Simulation summary

According to PBE+D3(BJ), SiO2 (P6222) (-2% equibiaxial strain in (0001)) (remark: doubtful) has a hole mass (harmonic mean over directions) of 2.250 m_e.